First-principles data

When an extra Zn atom in amorphous Ru50Ti50 (relaxed from the largest voids, mean over sites) is calculated with r2SCAN (remark: this method missed its lab check; a learned potential made the glass; some hops don't start from their lowest state; single hops understate the barrier to diffusion), the lowest hopping barrier (single jump) is 1.00 eV.
When yttrium interstitial in amorphous Ni₅₀Ta₅₀ (relaxed from the largest voids, site-averaged) is calculated with PBEsol on r2SCAN geometries (remark: the same calculation in r2SCAN missed its lab check; a learned potential made the glass; other atoms move most in some hops; single hops understate the barrier to diffusion), the lowest hopping barrier (single jump) is 1.89 eV.
When an extra Sb atom in amorphous Ru50Zr50 (relaxed from the largest voids, mean over sites) is calculated with r2SCAN (remark: this method missed its lab check; a learned potential made the glass; single hops understate the barrier to diffusion), the lowest hopping barrier (single jump) is 1.21 eV.
We ran RPBE on r2SCAN geometries on magnesium interstitial in amorphous Cu₅₀Zr₅₀ (relaxed from the largest voids, site-averaged) (remark: the same calculation in r2SCAN missed its lab check; a learned potential made the glass; single hops understate the barrier to diffusion) and found that its lowest hopping barrier (single jump) is 0.64 eV.
When silicon interstitial in amorphous Ru₇₂B₂₈ (relaxed from the largest voids, site-averaged) is calculated with RPBE on r2SCAN geometries (remark: the same calculation in r2SCAN missed its lab check; a learned potential made the glass; single hops understate the barrier to diffusion), the lowest hopping barrier (single jump) is 1.12 eV.
We ran RPBE on r2SCAN geometries on an extra Bi atom in amorphous Mo2C (relaxed from the largest voids, mean over sites) (remark: the same calculation in r2SCAN missed its lab check; a learned potential made the glass; other atoms move most in some hops; single hops understate the barrier to diffusion) and found that its lowest hopping barrier (single jump) is 2.09 eV and its saddle-point solution energy of the lowest-barrier hop vs. bulk Bi is 5.49 eV.
We ran r2SCAN on an extra Ga atom in amorphous Ru80P20 (relaxed from the largest voids, mean over sites) (remark: this method missed its lab check; a learned potential made the glass; single hops understate the barrier to diffusion) and found that its lowest hopping barrier (single jump) is 1.06 eV.
We ran RPBE on r2SCAN geometries on phosphorus interstitial in amorphous Ti₄₇N₃₃O₂₀ (relaxed from the largest voids, site-averaged) (remark: the same calculation in r2SCAN missed its lab check; a learned potential made the glass; the glass settled further at some sites; some hops don't start from their lowest state; single hops understate the barrier to diffusion) and found that its lowest hopping barrier (single jump) is 1.54 eV and its saddle-point solution energy of the lowest-barrier hop vs. bulk P is 1.63 eV.